r2SCAN+rVV10 run on CrPtSe4 [P-3m1, No. 164] finished: net moment = 0.4 μB per atom
LDA run on Tl2ClBr [P4mm] (remark: without LO-TO splitting) finished: top optical phonon = 178 cm⁻¹
SevenNet-l3i5 (machine-learned potential) run on Sc2SnO5 [Pnma, No. 62] finished: bulk modulus = 83 GPa
MACE-MPA-0 (machine-learned potential) run on In2TlAlSb4 [P-4m2, No. 115] finished: elastic constant C44 = 22.37 GPa, Poisson's ratio (Hill average) = 0.324, longitudinal speed of sound in a polycrystal = 3.365 km/s, transverse speed of sound in a polycrystal = 1.716 km/s, elastic Debye temperature = 175.2 K